Calculated properties

Ta$_{2}$TiNb$_{2}$C$_{5}$ [R3m] by GGA-PBEsol -> calculated band gap 0.00 eV
InHoSe$_{2}$ [R-3m] by r²SCAN -> calculated band gap 0.00 eV
AlIn$_{5}$N$_{4}$Sb$_{2}$ [Pmm2] by MVS -> calculated band gap 0.00 eV
Al$_{2}$NiCo$_{3}$ [Cm], +0.8% equibiaxial strain in (100) by HSE -> calculated band gap 0.00 eV
Zn$_{7}$MgS$_{4}$Se$_{4}$ [P3m1] by GGA-PBEsol -> calculated band gap 1.49 eV
C4H12I4N2 [P-1], at 9 GPa by HSE06+D3 -> calculated band gap 2.30 eV
Al$_{4}$Ni$_{2}$CoIr [Cm] by PBEsol+DMFT -> calculated band gap 0.00 eV
Ir3Zn4 [R-3m] by DFT-LDA -> calculated band gap 0.00 eV